Calculated properties

When a Zr atom (in C9H17N2Zr; bonded to H, 2 N and 6 C, and to 3 O of the surface) of the adsorbed product of the step O-H* + ZrCp(NMe2)3 → O-Zr(C5H5)(NMe2)2* + HNMe2 on HfO2(001) (monoclinic, hydroxylated, bridging OH at 7.6 nm⁻²) (at a coverage of 0.95/nm²) is calculated with PBEsol ΔSCF on r²SCAN+rVV10 geometries (remark: not checked against measurements; the product may have lower forms; less sure for a transition metal in a compound), the core-electron binding-energy shift, Zr 3d5/2, relative to Zr bonded to 3 N and 5 C in ZrCp(NMe2)3 gas is 0.96 eV.

When the gas-phase ion-pair formation e⁻ + ZrF2(NMe2)2 → ZrF2(NMe2)⁻ + NMe2⁺ (rearranged) + e⁻ is calculated with ωB97M-V//ωB97X-D3(BJ) (remark: not checked against measurements), the 0 K thermochemical threshold energy is 8.93 eV.

When the elementary step HCl* → Cl* + H* on the Al-terminated Al3Ta(110) surface bearing 8.6 pre-adsorbed Cl per nm² (A = 1.4 nm²) is calculated with optB88-vdW//rev-vdW-DF2 (remark: the same calculation in rev-vdW-DF2 missed its lab check on clean surfaces' barriers; the surface itself rearranges; the layer has a lower arrangement that the search missed; may include a further rebuilding of the surface), the transition-state energy relative to the adsorbed reactant is 0.81 eV.

We ran r²SCAN on a substitutional Sn atom complexed with a substitutional Zn atom in Si (μ_tot(q = -1) = 1 μB, μ_tot(q = -2) = 0 μB) (remark: such barriers missed their lab check, and real ones can be far lower) and found that its classical activation energy for electron capture at charge -1, from the CC diagram is 0.01 eV, its non-radiative electron-capture barrier by Marcus theory, starting from charge state -1 is 0.01 eV and its Marcus barrier for hole capture in charge state -2 is 0.84 eV.

We ran r²SCAN+rVV10 on bulk rock salt (Fm-3m) ZnO (remark: not checked against measurements) and found that its volume per cation is 19.32 Å³ and its E − E_bulk(wurtzite, P63mc) is 148.0 meV per cation.

When substitutional Al on the B site in hexagonal BN (at the measured lattice, charge -1, spin 1/2, about Cs symmetry, nucleus: B with 3 N at 1.49 to 1.50 Å, with the most spin) is calculated with r²SCAN on HSE06 geometries (remark: this charge is never the stable one), the C_Q(¹¹B) is 1.41 MHz and the atomic spin population (Voronoi partitioning) is 0.330 electrons.

When interstitial B at the metastable form of the coincidence interface of Si-terminated NiSi2(111) with N-terminated TiN(111) (one solute atom per 0.88 nm², matched at 7:12 surface cells, rotated by 10.9°, TiN strained by -2.8% and -2.8%) is calculated with RPBE (remark: the same calculation in r2SCAN missed its lab check; an idealized interface, with no sites tried inside the TiN; the clean interface may be only metastable; the conductor would break within itself first; the fracture surfaces are metastable), the free-surface minus interface segregation energy per solute atom (Rice-Wang, negative = embrittling), with the solute on the NiSi2 fracture surface is 0.34 eV.

When the reaction H2O2* → OOH* + H* on Mo(110) precovered with 1.8 CH2CHCHCH2 per nm² (1.12 nm² cell) is calculated with r²SCAN+rVV10//rev-vdW-DF2 (remark: the same calculation in rev-vdW-DF2 missed its lab check on clean surfaces' barriers; the layer has a lower arrangement that the search missed; only an estimate, as no saddle converged; a reactant or product has no intact minimum; the clean surface's value is doubtful), the TS energy shift, covered minus clean surface, gas-referenced is 0.31 eV.

We ran r²SCAN+rVV10 on a surface Pd atom (bonded to H and 9 Pd, and to B of the adsorbate; 0.1 Å above the adsorbate-free surface's top heavy atom; one of 2 alike) beside reacted B2H6 (split into B2H5 (on Pd) and H (on Pd)) on clean (111) surface of palladium (at a coverage of 0.95/nm²) (remark: other products may be lower) and found that its bond length d(Pd-H) is 1.72 Å, its smallest bonded Pd–Pd distance is 2.71 Å, its longest Pd–Pd bond length is 2.82 Å and its distance from surface Pd to the bonded B atom of the adsorbate is 2.22 Å.

We ran r²SCAN on Ru diffusing by the vacancy mechanism in Os-Al compound OsAl (Pm-3m, cubic) (Os-site species + V_Os pair, chemical-potential range cut off by elemental precipitation or spontaneous vacancies, stability against other compounds not imposed) (remark: this method missed its lab check; an upper bound; diffusion in real samples may be far faster) and found that its Q with thermal equilibrium vacancies (Os-rich limit) is 4.25 eV and its Q with thermal equilibrium vacancies (Al-rich limit) is 3.37 eV.

We ran RPBE//rev-vdW-DF2 on NH3* → NH2* + H* on η2-CuAl(001) (Al/Cu-terminated, axis convention b < c < a) and found that its transition-state energy relative to the adsorbed reactant is 1.06 eV and its E_a,app (from the gas-phase reactant) is 0.31 eV.

We ran rev-vdW-DF2 on Sc(acac)3 adsorbed on Al/Sc-terminated Al3Sc(111) precovered with 6.9 H per nm² (2.03 nm² cell, acac: acetylacetonate) (remark: the search may have missed a lower arrangement of the layer) and found that its max. Sc-O bond length (adsorbate) is 2.26 Å and its max. C-O bond length (adsorbate) is 1.49 Å.

We ran PBEsol on HSE06 geometries on Sc on Al's site next to Zr on Al's site in wurtzite AlN (P63mc) (charge -1, spin 1, about Cs symmetry, nucleus: Zr with 5 N at 2.09 to 2.71 Å, part of the defect and with the most spin) (remark: not checked against measurements) and found that its ⁹¹Zr quadrupole coupling constant C_Q is -29.0 MHz.

We ran ωB97X-D3(BJ) on the reactant complex of the gas-phase abstraction WCl5 + GeH3 → WCl4 + GeH3Cl (triplet) and found that its S − ΣS(free reactants) at 298 K, 1 bar is -149.0 J/(mol K), its r(W–Ge) for the extra bond linking the two reactants is 3.19 Å, its W–Ge Mayer BO (additional inter-reactant bond) is 0.24, its r(W–H) for the extra bond linking the two reactants is 2.01 Å, its W–H Mayer BO (additional inter-reactant bond) is 0.27 and its Hirshfeld partial charge summed over the first reactant's atoms is -0.16 e.

When a free-standing (111) film of 2 cation layers cut from polar orthorhombic (Pca21) ZrO2 (polar axis c, with 4 × (O replaced by 2 F) on each face per 46 Å² cell, faces named by its polarization as cut) is calculated with r²SCAN+rVV10 (remark: not checked against measurements; the film left that phase as it relaxed, and what it became depends on the search; the phase may yet survive in DFT; the k-mesh can miss a band edge), the electron affinity (negative polarization face) is 5.19 eV.

We ran r²SCAN on one H substituting for O in amorphous In-Si-Zn oxide (In:Si:Zn = 3:1:2) (mean across sites) (remark: a learned potential made the glass; not checked against measurements) and found that its easiest single-hop barrier for conversion of metal-bound hydrogen to hydroxyl, charge state +1 is 1.07 eV and its E_a,min of a single metal-to-metal H hop, q = +1 is 1.34 eV.

We ran r²SCAN on an O atom (bonded to 3 In; 3.19 Å from the defect) at an O vacancy holding one H (charge +1; as H on metal; the missing O was bonded to 2 In and 2 Ga; nearest metals Ga at 1.9 Å, Ga at 2.4 Å, In at 2.4 Å, In at 2.8 Å and In at 3.4 Å) in amorphous oxide with a metal composition of In:Ga:Zn = 2:3:1 (remark: not checked against measurements; a learned potential made the glass; without the cell's charged background, about 0.2 eV higher per unit of positive charge; with the core hole its sign may differ) and found that its initial-state O 1s binding energy relative to the average for oxygen in the defect-free film is -0.35 eV and its initial-state contribution to the O 1s binding energy shift, referenced to the same atom with no defect present is 0.05 eV.

We ran RPBE on rescaled r²SCAN geometries on the O-S pair (O off-centre on a vacant Ir site and S off-centre on a vacant Ir site) in Ir (Fm-3m) (108-site supercell, 2.11 Å apart, on lattice sites 2.72 Å apart, sharing no host neighbours, O beside 2 Ir, S beside 4 Ir) (remark: the same calculation in r2SCAN missed its lab check on indium's pairs in Cu and Ag; may include binding to the vacancies beside the guests) and found that its E_b (positive if bound) is 0.878 eV.

We ran rev-vdW-DF2 on an ordered monolayer of the alcohol C18H38O (R-OH → RO* + ½ H2, R = octadecyl) on clean TiN(100) surface (packing density 3.74 molecules/nm², 1 per supercell) (remark: this kind of calculation missed its lab check) and found that its SAM thickness (uncoated surface's top atom to molecules' top atom, H atoms excluded) is 16.9 Å.

When Si-N bond breaking by acid hydrolysis (H3O⁺ in water, Si3N4 cluster model SiF3-NHSiH3) (no additional explicit H2O molecules, 1 mol/L etchant, associative route) is calculated with DLPNO-CCSD(T)/CBS//B3LYP-D4 plus ωB97M-V/SMD solvation (remark: this method missed its lab check; with so few waters the separated reactants lie too high, so the etchant seems too reactive), the Gibbs free energy of the reactant complex relative to the separated reactants at 25 °C is 20.7 kJ mol⁻¹, the activation free energy from the separated reactants to the first transition state (Si–O bond formation) at 25 °C is 25.6 kJ mol⁻¹, the G_rel of the intermediate (adduct, 25 °C, separated reactants as reference) is -12.4 kJ mol⁻¹, the Gibbs free energy of TS2 (Si–N bond cleavage with H transfer) relative to the separated reactants at 25 °C is 79.1 kJ mol⁻¹ and the ΔG of the product complex vs. separated reactants (25 °C) is -79.6 kJ mol⁻¹.

When SiHCl3* dissociation to SiHCl2* + Cl* on the Ni/Si termination of NiSi(111), Cl-precovered at 6.9 nm⁻² (A = 1.16 nm²) is calculated with harmonic transition-state theory on RPBE//rev-vdW-DF2 (remark: the layer rearranges into a higher form than its reference, and a lower one may exist; the reactant is unbound in this method, so this means little), the log10(k_f/s⁻¹) at 200 °C is -18.6, the log10(k_f/s⁻¹) at 300 °C is -13.4 and the log10(k_f/s⁻¹) at 400 °C is -9.7.

When CO-covered Rh(100) (A = 1.16 nm²) is calculated with r²SCAN+rVV10//rev-vdW-DF2, the coverage-averaged adsorption energy at 0.9/nm², per adsorbate, negative when stable is -2.33 eV, the coverage-averaged adsorption energy at 3.4/nm², per adsorbate, negative when stable is -2.34 eV, the coverage-averaged adsorption energy at 5.2/nm², per adsorbate, negative when stable is -2.33 eV, the coverage-averaged adsorption energy at 6.9/nm², per adsorbate, negative when stable is -2.32 eV, the coverage-averaged adsorption energy at 8.6/nm², per adsorbate, negative when stable is -2.27 eV and the coverage-averaged adsorption energy at 10.3/nm², per adsorbate, negative when stable is -2.24 eV.

When Ir on Al's site in Al7BN8 (Cm) (an ordered alloy, on the 4b site with 4 N neighbours at a mean 1.90 Å, with the pure elements as reservoirs) is calculated with HSE (remark: a hybrid suits this metal reservoir poorly; not checked against measurements), the midgap formation energy is 6.75 eV, the favoured charge state with the Fermi energy at the middle of the band gap is 0.00 e, the E_f(q = +3, E_F = E_VBM) is 2.76 eV, the E_f(q = +2, E_F = E_VBM) is 3.01 eV, the E_f(q = +1, E_F = E_VBM) is 4.63 eV and the E_f(q = 0, E_F = E_VBM) is 6.75 eV.

When a Ga atom (neighbours O at 1.95, 1.97, 1.98 and 2.12 Å; H at 1.59 Å; nearest metal Ga at 3.02 Å; 1.59 Å from the defect) at an O vacancy holding two H (charge 0; as two H on metals; the missing O was bonded to 3 Ga; nearest metals Ga at 1.9 Å, Ga at 2.3 Å, Ga at 2.4 Å, Ga at 2.9 Å and Ga at 3.0 Å) in amorphous oxide of In and Ga in the atomic ratio 1:2 is calculated with LAK ΔSCF on r²SCAN geometries (remark: not checked against measurements; a learned potential made the glass), the Ga 2p XPS binding energy shift vs. the mean over Ga atoms in the defect-free film is -0.08 eV.

When an O atom (bonded to 3 In; 3.18 Å from the defect) at an O vacancy (charge 0; the missing O was bonded to 4 In; nearest metals In at 1.8 Å, In at 1.9 Å, In at 2.2 Å, In at 2.9 Å and In at 3.5 Å) in In2O3 (amorphous) is calculated with r²SCAN (remark: such values missed their lab check; a learned potential made the glass; it may ionize in a larger cell), the ¹⁷O quadrupolar coupling constant C_Q is 5.44 MHz and the η_Q is 0.15.

We ran r²SCAN on an added Al atom (bonded to 6 O at 1.89 to 2.11 Å; 2.1 Å into the amorphous Al2O3 from the electrode's outer plane) at Al on N's site (2.1 Å into the amorphous Al2O3 from the electrode's outer plane) in a stack of TiN(001)/amorphous Al2O3/TiN(001) with an excess of 5.2 O atoms nm⁻² (remark: one small model of the interface; the stack has a lower, rebuilt form; includes a wider rearrangement of the stack; atoms move off their sites) and found that its net atomic charge of Al from Bader analysis of the ground state is 2.59 e and its change in the atom's electron count on creating its core hole, for bands within about 1 eV of the Fermi level is 0.02.

When an O atom (bonded to 2 In and 2 Ga; 3.95 Å from the defect) at an O vacancy (charge 0; the missing O was bonded to 1 In and 2 Ga; nearest metals Ga at 1.5 Å, In at 2.1 Å, Ga at 2.1 Å, In at 3.0 Å and In at 3.5 Å) in amorphous oxide of In and Ga in the atomic ratio 2:1 is calculated with LAK on r²SCAN geometries (remark: such values missed their lab check; a learned potential made the glass), the ¹⁷O quadrupolar coupling constant C_Q is -2.24 MHz.

We ran r²SCAN+rVV10 on the band of the antisymmetric N-C stretch of CH3 bonded to N (mixed with the rock of CH3 bonded to N; one mode per cell) at the reacting site before the step O-H* + (O)2Hf(C5H5)(NMe2)* → (O)3Hf(C5H5)* + HNMe2 (earlier: HfCp(NMe2)3 binds at O-H and loses NMe2 as HNMe2, then the grafted group loses NMe2 as HNMe2 to another O-H) on a-SiO2 (4.1 OH/nm²) (simulation cell of 1.5 nm²) (remark: one small patch, and a learned potential made the glass) and found that its mean bond distance of the stretching bonds is 1.453 Å, its interatomic force constant along the bond axis, from the Cartesian Hessian is 19.9 eV/Å² and its assigned motion's contribution to the vibrational band is 77 %.

When antisite disorder in RhSi (Pnma) (long-range order parameter 0.50, where 1 is ordered and 0 random) is calculated with GGA-PBEsol (remark: the lattice partly rebuilt itself on relaxing; a cell changed shape, which a film might not allow; not fully relaxed), the typical nearest-neighbour Rh–Rh separation is 2.77 Å, the typical distance d(Rh–Si) to the closest Si atom is 2.34 Å and the typical nearest-neighbour Si–Si separation is 2.57 Å.

When substitutional Ge on the Y site complexed with substitutional N on the O site in bixbyite Y2O3 (charge +1, spin 1/2, on the Y site with 6 O at a mean 2.28 Å, about C1 symmetry, nucleus: O with 4 Y at 2.19 to 2.31 Å, 4.69 Å from the atom with the most spin) is calculated with DD-PBE0 on HSE06 geometries, the isotropic ¹⁷O HFCC is -2.99 MHz, the anisotropic part b of the ¹⁷O hyperfine interaction (A∥ = a_iso + 2b) is -1.16 MHz, the e²qQ/h for ¹⁷O is -0.85 MHz and the atomic spin population (Voronoi partitioning) is 0.006 electrons.

When the reaction SiClN(C(CH3)(NCH(CH3)2))(CH(CH3)2)* → SiN(C(CH3)(NCH(CH3)2))(CH(CH3)2)* + Cl* on Co/Si-terminated CoSi2(110) is calculated with harmonic transition-state theory on r²SCAN+rVV10//rev-vdW-DF2 (remark: the same calculation in rev-vdW-DF2 missed its lab check on barriers; an earlier saddle may be higher; no saddle was found on the path), the log10(k_f/s⁻¹) at 200 °C is 7.2, the log10(k_f/s⁻¹) at 300 °C is 8.4, the log10(k_f/s⁻¹) at 400 °C is 9.3 and the log10 of the site-normalized backward rate constant in s⁻¹ at unit coverages, 300 °C is 2.7.

We ran DFT-LDA on a (001)-oriented SrTiO3/SrZrO3 perovskite superlattice (2 and 2 cation planes in turn, stress-free, space group Pmc21, pseudocubic axes a ≤ b, single domain at 0 K and fixed strain) (remark: the same calculation in r2SCAN+rVV10 missed its lab check; the cell is polar, so this may be a frozen ferroelectric's response; omits the quantum motion that keeps real SrTiO3 non-polar) and found that its static relative permittivity ε_r (lowest principal value) is 34.6, its intermediate principal value of the static permittivity tensor is 42.1 and its maximum principal static relative permittivity is 53.6.